| Crystal | System | Method | Remark | Difference in gas-referenced transition-state energy between the covered and clean surfaces (covered − clean) [eV] |
|---|---|---|---|---|
| the reaction CH3CH(CH3)OH* → CH3C(CH3)OH* + H* on Mo(110) precovered with 2.3 (Cp) per nm² | 1.75 nm² cell | rev-vdW-DF2 | this method missed its lab check on clean surfaces' barriers; the clean surface's cell may differ in width | 0.28 |